transition-state theory on HSE06-D3(BJ)//r2SCAN+rVV10 predicts that HfCl4 adsorbed on a full inhibitor layer of aniline (bound by aniline → C6H6N* + H*; 1.7 per nm²), less one molecule per cell, on bare a-HfO₂ (1.19 nm² periodic slab model) (remark: not checked against measurements; one patch of a glass that a learned potential made; the reference layer relaxed to a lower form; with estimated vibrations) has an Arrhenius E_a for molecular desorption at 250 °C of 3.19 eV, a log10 of the molecular desorption rate constant in s⁻¹ at 150 °C of -20.9, a log10 of the molecular desorption rate constant in s⁻¹ at 250 °C of -13.6 and a log10 of the molecular desorption rate constant in s⁻¹ at 350 °C of -8.7.
transition-state theory on r2SCAN+rVV10 predicts that tricarbonyl(trimethylenemethane)ruthenium adsorbed on a full inhibitor layer of p-toluidine (bound by toluidine → C7H8N* + ½ H2; 1.9 per nm²) on bare ruthenium(0001) (1.57 nm² periodic slab model) (remark: not checked against measurements; it binds more strongly between the inhibitors; rates may be too high at low temperature; with estimated vibrations) has an Arrhenius E_a for molecular desorption at 250 °C of 0.49 eV, a log10 of the desorption prefactor of the molecularly adsorbed species in s⁻¹ at 250 °C of 17.6, a log10 of the molecular desorption rate constant in s⁻¹ at 150 °C of 11.7 and a log10 of the molecular desorption rate constant in s⁻¹ at 250 °C of 12.9.
transition-state theory on ωB97M-V//r2SCAN+rVV10 predicts that methoxo(methyl)bis(methylcyclopentadienyl)hafnium adsorbed on dried amorphous SiO2, with strained, exposed Si and 1.4 free OH per nm² (1.45 nm² cell) (remark: not checked against measurements; one patch of a glass that a learned potential made; the slab has a lower form) has an Arrhenius E_a for molecular desorption at 250 °C of 2.22 eV, a log10 of the molecular desorption rate constant in s⁻¹ at 150 °C of -4.6, a log10 of the molecular desorption rate constant in s⁻¹ at 250 °C of 0.5, a log10 of the molecular desorption rate constant in s⁻¹ at 350 °C of 3.9 and a log10 of the molecular desorption rate constant in s⁻¹ at 450 °C of 6.3.
transition-state theory on optB88-vdW//r2SCAN+rVV10 gives Mo(CO)6 adsorbed on a full inhibitor layer of CF3COOH (bound by CF3COOH → C2O2F3* + ½ H2; 5.6 per nm²), less one molecule per cell, on clean TiN(100) surface (1.78 nm² periodic slab model) (remark: not checked against measurements; with estimated vibrations) an Arrhenius E_a for molecular desorption at 250 °C of 0.77 eV, a log10 of the molecular desorption rate constant in s⁻¹ at 150 °C of 7.2, a log10 of the molecular desorption rate constant in s⁻¹ at 250 °C of 9.0 and a log10 of the molecular desorption rate constant in s⁻¹ at 350 °C of 10.2.
transition-state theory on r2SCAN+rVV10 predicts that bis(cyclopentadienyl)dimethylhafnium adsorbed on a full inhibitor layer of aniline (bound by aniline → C6H6N* + ½ H2; 2.7 per nm²) on bare W(110) (1.48 nm² cell) (remark: not checked against measurements; its electronic state is in doubt; with estimated vibrations) has an Arrhenius E_a for molecular desorption at 250 °C of 0.74 eV, a log10 of the desorption prefactor of the molecularly adsorbed species in s⁻¹ at 250 °C of 17.8, a log10 of the molecular desorption rate constant in s⁻¹ at 150 °C of 9.0, a log10 of the molecular desorption rate constant in s⁻¹ at 250 °C of 10.7 and a log10 of the molecular desorption rate constant in s⁻¹ at 350 °C of 11.8.